First-principles data

Crystal  Space group  Method  Shortest distance from P to its first shell of neighbours [Å]  Longest distance from P to its first shell of neighbours [Å]
Zr4P2Se3S  Pm  r2SCAN+D3(BJ)  2.629  2.649